{"formula": "B4P3Sb", "sg": "P3m1", "case": "+1% uniaxial strain along [1-100], other dimensions held", "xc": "r2SCAN meta-GGA", "remark": "without LO-TO splitting", "top zone-centre optical mode [cm-1]": 793}
{"formula": "Ca4Nb2O9", "sg": "P63/m", "xc": "r2SCAN+D3(BJ)", "ΔH_f [eV atom⁻¹]": -3.3}
{"formula": "In3NPAs", "sg": "P3m1, trigonal", "xc": "SevenNet-0 (machine-learned potential)", "C44 [GPa]": 12.75, "Hill-averaged Poisson ratio": 0.361, "Vickers hardness (empirical model) [GPa]": 2.757, "polycrystalline longitudinal elastic wave velocity v_l [km/s]": 3.935, "aggregate shear-wave velocity V_S [km/s]": 1.833, "Debye temperature from elastic wave velocities [K]": 214.1}
{"formula": "BaSrHf3Se8", "sg": "Cm", "xc": "HLE17", "remark": "doubtful", "CBM effective mass [m₀]": 0.80}
{"formula": "BaIrGe3", "sg": "I4mm, tetragonal", "xc": "WC", "remark": "doubtful: it includes the strain energy of another functional's geometry", "ΔH_f [eV atom⁻¹]": -0.6}
{"formula": "ordered In0.8Al0.2As", "sg": "R3m, rhombohedral", "case": "in the In4AlP5 lattice", "xc": "r2SCAN meta-GGA", "calculated E_g (direct) [eV]": 0.985}
{"formula": "ZnY3N", "sg": "Pm-3m", "xc": "r2SCAN meta-GGA", "remark": "without LO-TO splitting", "top zone-centre optical mode [cm-1]": 381}
{"formula": "Al3B2As4Sb", "sg": "R3m, rhombohedral", "xc": "r2SCAN meta-GGA", "lowest ω_opt(Γ) (< 0 if imaginary) [cm-1]": 43.68}
{"formula": "In2Al2P3As", "sg": "R3m, rhombohedral", "xc": "PBEsol+SOC", "ΔH_f [eV atom⁻¹]": -0.3}
{"formula": "ZnTlF6", "sg": "P-1, triclinic", "case": "in the HgTlF6 lattice", "xc": "HSE06+D3(BJ)", "DOS within ~0.2 eV of E_F [states/eV per atom]": 0.415}
{"formula": "Ca2Rh3Pt2B4", "sg": "Fmmm, orthorhombic", "xc": "DFT (PBEsol)", "ΔH_f [eV atom⁻¹]": -0.6}
{"formula": "Ca2AuCuP2", "sg": "P-6m2, hexagonal", "case": "+1% biaxial strain parallel to (10-10)", "xc": "r2SCAN meta-GGA", "unit cell dimension c [Å]": 7.999, "D_calc [g/cm³]": 5.580, "average distance from each atom to its closest neighbor [Å]": 2.622, "minimum distance from P to its nearest neighbors [Å]": 2.384, "d_max from P to its first coordination shell [Å]": 2.410, "strain along the (10-10) plane normal [%]": -0.581}
{"formula": "TiSi4C5", "sg": "I-4, tetragonal", "case": "+2.4% biaxial strain parallel to (001)", "xc": "r2SCANh", "calculated energy band gap [eV]": 2.8}
{"formula": "Mg2SnGe2O8", "sg": "C2/m, monoclinic", "xc": "OFR2", "harmonic average of the effective mass of holes over crystal directions [m₀]": 2.839}
{"formula": "MgInCu", "sg": "P4/nmm", "xc": "DFT (PBEsol)", "remark": "doubtful", "DOS within ~0.2 eV of E_F [states/eV per atom]": 0.333}
{"formula": "In2LuAlSe2S4", "sg": "P1", "xc": "r2SCAN+SOC", "ΔH_f [eV atom⁻¹]": -1.2}
{"formula": "SrCa2O3", "sg": "P-3m1, trigonal", "case": "at 4 GPa", "xc": "r2SCAN meta-GGA", "cell volume per atom [A^3/atom]": 14}
{"formula": "CrNi2", "sg": "P63/mmc, hexagonal", "xc": "SevenNet-l3i5 (machine-learned potential)", "ΔH_f [eV atom⁻¹]": 0.0}
{"formula": "KNaIn2Si2", "sg": "P4mm, tetragonal", "xc": "GAM", "ΔH_f [eV atom⁻¹]": 0.2}
{"formula": "NaLi2YAs2", "sg": "P-3m1", "xc": "TASK", "harmonic average of the effective mass of holes over crystal directions [m₀]": 0.323}
{"formula": "TiWSSe3", "sg": "P3m1, trigonal", "xc": "GFN1-xTB (tight binding)", "remark": "doubtful: it relaxed to a cell whose proportions differ from the given one's by over 8%", "lowest ω_opt(Γ) (< 0 if imaginary) [cm-1]": 30.19}
{"formula": "NbGa", "sg": "Cmcm", "case": "-1% biaxial strain in the (010) plane", "xc": "HSE06 hybrid DFT", "average v_F [10⁵ m/s]": 4.860, "strain energy [meV/atom]": 3.530, "average in-plane stress (σ_xx + σ_yy)/2 (tensile > 0) [GPa]": -3.456}
{"formula": "K2WOCl5", "sg": "I4mm, tetragonal", "case": "in the Rb2WOCl5 lattice", "xc": "DFT (PBEsol)", "DOS within ~0.2 eV of E_F [states/eV per atom]": 0.410}
{"formula": "Zr3NbZn2", "sg": "P4/mmm", "xc": "r2SCAN meta-GGA", "ρ(300 K) [micro-ohm cm]": 56}